First-principles data

At the DFT-r2SCAN level, Zr2Zn2C (R-3m) shows a nearest neighbours (Zr–C) of 2.30 Å and a nearest neighbours (Zn–Zn) of 2.58 Å.
At the r2SCAN+rVV10 level, triclinic LaSe$_{2}$Br$_{2}$ (P$\bar{1}$) shows a nearest neighbours (Se–Se) of 2.26 Å and a nearest neighbours (La–Br) of 2.99 Å.
According to r2SCAN+rVV10, InAl2Sb3 (Cc) has a nearest neighbours (Al–Sb) of 2.66 Å and a nearest neighbours (In–Sb) of 2.80 Å.
According to DFT-r2SCAN, orthorhombic Cs$_{2}$ZnGe$_{2}$O$_{6}$ (C222$_{1}$) has a nearest neighbours (Ge–O) of 1.73 Å, a nearest neighbours (Zn–O) of 1.96 Å and a nearest neighbours (Cs–O) of 3.06 Å.